Simulation summary

- monoclinic CsRbLi2Mg2O4 [Cm, monoclinic]: r2SCAN+D3(BJ)-ATM conduction-band effective mass 0.43 mₑ